Y3Au2Zn [P4/mmm] by r²SCAN → ρ0λ along c 15.64 10⁻¹⁶ Ω m²
Rb3ScAl2Sb3H3 [R3] by HSE06 → mass density 3.504 g/cm³, mean nearest-neighbor separation 2.244 angstrom, lattice constant a 7.870 angstrom, c-axis lattice parameter 19.18 angstrom, average distance between each Sc atom and its closest neighbour 1.884 angstrom, average distance between each Al atom and its closest neighbour 1.652 angstrom
Pd3CuAu2In6 [R-3] by HSE06 → volume 20.9 Å³/atom
SrMnGe [P4/nmm], -1% [001] uniaxial strain by PBEsol → min. optical phonon freq. at Γ (imag. as negative) 83.62 cm-1
Sr2AgAs [Fm-3m] by PBEsol (remark: without LO-TO splitting) → highest Γ-point phonon frequency 125 cm-1
Mg4Zn3Ga [P4/mmm] by MS-B86bl → calculated electronic band gap 0.00 eV
Rb2K2BeAsP [R3m], -2% [11-20] uniaxial strain by PET-OMat-S (machine-learned potential) → volume 35.9 Å³/atom
BaAl2SiSn [P3m1] by PBEsol → ρ0λ along c 114.5 10⁻¹⁶ Ω m²